Simulation summary

## ε-Fe5Al8, Fe-site Cr (13-fold site), substituted fraction x = 1/10
DFT-PBEsol results
D(E) averaged from about 0.4 eV below to about 0.4 eV above E_F: 0.558 states/eV per atom
spin polarisation near the Fermi level: -24.75 %
maximum local spin moment: 1.788 μ_B

## (001)-oriented monoclinic HfTa6Mo2 surface (C2/m), d_slab = 9.4 Å
hybrid DFT (HSE06) results
work function: 3.79 eV

## ScNi4As2 (P42/mnm)
DFT (LDA) results
D(E) averaged from about 0.4 eV below to about 0.4 eV above E_F: 0.735 states/eV per atom

## tetragonal Rb2LiDyBr6 (P4/mmm)
SOGGA11 results
total magnetic moment per atom: 0.50 μB/atom

## rhombohedral KICl2 (R-3m), neutral I interstitial, 28 atoms per supercell, pure elements as reference
DFT-PBEsol results
defect formation energy: 0.52 eV

## monoclinic La2ZnSi (P2_1/m)
MACE-MPA-0 (machine-learned potential) results
lowest zone-centre optic mode frequency (negative when imaginary): 57.14 1/cm

## tetragonal ScFe4Si2 (P4_2/mnm)
hybrid DFT (HSE06) results
total magnetic moment per atom: 1.41 μB/atom

## Ge11C (C2)
mBEEF results
theoretical max. energy gap near E_F: 0.256 eV
theoretical energy gap between occupied and unoccupied states: 0.256 eV

## monoclinic Pb3SnS3Se (Cm)
DFT-PBEsol results
lattice parameter a: 7.240 Å
lattice constant b: 4.180 Å
cell parameter along the c axis: 27.41 Å

## orthorhombic Rb2AgBr3Cl (Amm2), neutral Cl-site vacancy, 28 atoms per supercell
DFT (r2SCAN) results
avg. 1NN radial relaxation around the defect (+ outward, − inward): 0.324 Å
largest displacement magnitude among host-lattice atoms: 0.427 Å

## tetragonal NbRh (P4/mmm), Rh-site Pd, dopant: Pd, 25%
DFT (r2SCAN) results
lattice parameter a: 2.832 Å
cell parameter along the c axis: 3.920 Å
mean dopant-site bond length (CN = 12): 2.812 Å
change in average atomic volume: 0.561 %

## YSb4Te7 (P-3m1)
DFT-PBEsol results
D(E) averaged from about 0.4 eV below to about 0.4 eV above E_F: 0.400 states/eV per atom

## Mg2Cd2ZnTe5 (Cm), Sb substituting for Te (site 1 of 5), 1 in 15
MVS results
remark: doubtful
M_tot per cell: 1.015 μ_B

## C14 Laves phase Na2Ba (P63/mmc), Mg substituting for Na (site 1 of 2), 1 in 24
DFT (r2SCAN) results
lattice parameter a: 7.343 Å
cell parameter along the c axis: 11.88 Å
mean dopant-site bond length (CN = 6): 3.593 Å
change in average atomic volume: -1.818 %

## monoclinic Pb6SnSe4Te3 (Cm)
DFT-PBEsol results
lattice parameter a: 7.616 Å
lattice constant b: 4.410 Å
cell parameter along the c axis: 25.25 Å

## HfTiSe2Te2 (P3m1)
optB88-vdW results
D(E) averaged from about 0.4 eV below to about 0.4 eV above E_F: 0.426 states/eV per atom

## (11-20)-oriented rhombohedral In5N4P surface (R3m), d_slab = 3.6 Å
r2SCAN+D4+SOC results
ionization potential: 5.52 eV

## Ni2AuSn2 (P3m1), (11-20) surface, 8.5 Å film
HSE12+SOC results
theoretical band gap E_g: 0.00 eV

## tetragonal La8Sb5Te (I-4), neutral Sb-site vacancy (site 1 of 2), 28 atoms per supercell, pure elements as reference
DFT-PBEsol results
defect formation energy: 3.74 eV

## orthorhombic Nb4Cr4CN3 (Amm2), neutral C interstitial, 24 atoms per supercell
DFT (r2SCAN) results
largest displacement magnitude among host-lattice atoms: 0.291 Å

## Ir2CoZn (R3m), (11-20) surface, 6.7 Å film
hybrid DFT (HSE06) results
D(E) averaged from about 0.2 eV below to about 0.2 eV above E_F: 0.309 states/eV per atom
spin polarisation near the Fermi level: 18.19 %
maximum local spin moment: 2.348 μ_B

## cubic Laves phase YbFe2, neutral Yb-site vacancy, 24 atoms per supercell
hybrid DFT (HSE06) results
spin polarisation near the Fermi level: -57.57 %
M_tot per cell: 42.61 μ_B
maximum local spin moment: 3.034 μ_B

## monoclinic Hf4Nb2C3N3 (P2/m), neutral C interstitial, 24 atoms per supercell
hybrid DFT (HSE06) results
D(E) averaged from about 0.4 eV below to about 0.4 eV above E_F: 0.224 states/eV per atom

## monoclinic Sr2ScSbO6
HSE12s results
theoretical smallest valence-to-conduction band gap at the same k-point: 6.230 eV